formula  system  method  remark  Hf 4f7/2 relative binding energy (substrate line set to zero) [eV]
F-terminated monoclinic HfO2(001) (7.6 bridging F/nm²)  surface Hf atom (bonded to 4 O and 2 F, and to F of the adsorbate; 1.0 Å below the adsorbate-free surface's top heavy atom) beside reacted ClF3 (split into ClF2 (on O) and F (on Hf)), adsorption density 0.95 nm⁻²  HSE06 ΔSCF on r2SCAN+rVV10 geometries  its lab check passed, but had no case like this; one of several forms of this termination; the surface is metastable, as it has a lower form; other products may be lower; less sure for a transition metal in a compound  0.41